First-principles data

CoCl + HCl abstraction channel of the gas-phase H + CoCl$_2$ reaction / transition-state theory with Eckart tunneling on r2SCAN-D4//ωB97X-D3(BJ) (remark: not checked against measurements; in ωB97M-V at 300 °C it's limited by collisions, so only an upper bound; overstated, as the saddle lies below the reactants) / log10 of the rate constant in cm³ molecule⁻¹ s⁻¹ (100 °C, high-pressure limit) -8.7 / log10 of the rate constant in cm³ molecule⁻¹ s⁻¹ (200 °C, high-pressure limit) -8.6 / log10 of the rate constant in cm³ molecule⁻¹ s⁻¹ (300 °C, high-pressure limit) -8.6 / log10 of the rate constant in cm³ molecule⁻¹ s⁻¹ (400 °C, high-pressure limit) -8.5
gas-phase abstraction Cu(iPr-amd) + Cl → Cu(CH3CH(CH3)NC(CH3)NC(CH3)CH3) + HCl, iPr-amd: N,N'-diisopropylacetamidinate / transition-state theory with Eckart tunneling on PBE0-D3(BJ)//ωB97X-D3(BJ) (remark: not checked against measurements; in ωB97M-V at 300 °C it's limited by collisions, so only an upper bound; overstated, as the saddle lies below the reactants; the pair may be trapped as a complex) / log10 of the rate constant in cm³ molecule⁻¹ s⁻¹ (100 °C, high-pressure limit) -9.4 / log10 of the rate constant in cm³ molecule⁻¹ s⁻¹ (200 °C, high-pressure limit) -9.3 / log10 of the rate constant in cm³ molecule⁻¹ s⁻¹ (300 °C, high-pressure limit) -9.3 / log10 of the rate constant in cm³ molecule⁻¹ s⁻¹ (400 °C, high-pressure limit) -9.3
the gas-phase ligand exchange TiI4 + Al(CH3)3 → Ti(CH3)I3 + Al(CH3)2I / transition-state theory with Eckart tunneling on r2SCAN-D4//ωB97X-D3(BJ) (remark: not checked against measurements; one step's saddle wasn't found in DFT; overstated, as the saddle lies below the reactants) / log10 of the rate constant in cm³ molecule⁻¹ s⁻¹ (100 °C, high-pressure limit) -15.6 / log10 of the rate constant in cm³ molecule⁻¹ s⁻¹ (200 °C, high-pressure limit) -15.3 / log10 of the rate constant in cm³ molecule⁻¹ s⁻¹ (300 °C, high-pressure limit) -15.1 / log10 of the rate constant in cm³ molecule⁻¹ s⁻¹ (400 °C, high-pressure limit) -14.9
the gas-phase silylation Ta((CH3)3CN)(N(CH3)2)3 + Si2H6 → Ta((CH3)3CN)(N(CH3)2)2(SiH3) + SiH3N(CH3)2 / transition-state theory with Eckart tunneling on PBE0-D3(BJ)//ωB97X-D3(BJ) (remark: not checked against measurements) / log10 of the rate constant in cm³ molecule⁻¹ s⁻¹ (100 °C, high-pressure limit) -23.3 / log10 of the rate constant in cm³ molecule⁻¹ s⁻¹ (200 °C, high-pressure limit) -21.8 / log10 of the rate constant in cm³ molecule⁻¹ s⁻¹ (300 °C, high-pressure limit) -20.7 / log10 of the rate constant in cm³ molecule⁻¹ s⁻¹ (400 °C, high-pressure limit) -20.0